PbSnO3 (space group No. 148), at 6 gigapascals by PET-OMAD-S (machine-learned potential) => enthalpy with the Fd-3m phase taken as zero -100.4 meV per atom